Computed values

Task: estimate the r2SCAN result for a neutral vacancy on the Cd sublattice (V_Cd) (site 1 of 8) in trigonal Cd8S3Se5 [P3m1] (simulation box of 48 atoms) (remark: doubtful: the moment doesn't fit the electron count, so bands are partly filled on this k-mesh).
Answer: net spin moment of the cell 1.167 μB and largest spin moment on one atom 0.215 μB

Task: estimate the HISS result for the (100) surface of monoclinic SrCa4S5 [C2/m] (film thickness 11.6 Å) (remark: doubtful: it includes the strain energy of another functional's geometry).
Answer: surface energy 1.33 J/m2

Q: What does LDA give for a neutral O interstitial in RbTaSBr4 [C2] (28-atom cell, from the pure elements) (remark: doubtful: it includes the strain energy of another functional's geometry)?
A: The formation energy is -1.94 eV.

Task: estimate the HSE06 result for Mg2Pd5Al [Pbam].
Answer: density of states within about 0.4 eV of the Fermi level 0.181 states/eV per atom

Q: What does PBEsol give for monoclinic Ag2CdSiS3Te [Cm]?
A: The lowest optical phonon at the zone centre (negative if imaginary) is 35.42 cm⁻¹.

Task: estimate the HSE06 result for the (110) surface of tetragonal Sc2RuNi [P4/mmm] (film thickness 9.0 Å).
Answer: density of states within about 0.2 eV of the Fermi level 0.546 states/eV per atom

Task: estimate the rVV10 result for I incorporated on the Se sublattice (I_Se) in rhombohedral Bi3SbSeTe5 [R3m] (substitution level 1/4).
Answer: substitution energy -0.03 eV

Task: estimate the r2SCAN+rVV10 result for Se incorporated on the N sublattice (Se_N) (site 1 of 6) in trigonal HfZr4TiN6 [P3m1] (substitution level 1/18).
Answer: density of states within about 0.4 eV of the Fermi level 0.337 states/eV per atom